{"formula": "a-HfO2-coated a-In3GaZn2O8", "case": "mean line of the regular In atoms inside the amorphous In3GaZn2O8 in a stack", "xc": "r2SCAN ΔSCF on HSE06 geometries", "remark": "one small model of the interface", "difference of the In 3d binding energy from that of gaseous InCl3 (the solid's counted from the valence band maximum of amorphous In3GaZn2O8, and the gas's from the vacuum level) [eV]": -10.23}
{"formula": "Al2O3 on cation-terminated In0.5Ga0.5As(001)", "case": "mean line of the regular In atoms inside the In0.5Ga0.5As in a stack", "xc": "PBEsol ΔSCF on HSE06 geometries", "remark": "one small model of the interface; the alloy is an ordered stand-in", "difference of the In 3d binding energy from that of gaseous InCl3 (the solid's counted from the valence band maximum of In0.5Ga0.5As, and the gas's from the vacuum level) [eV]": -8.98}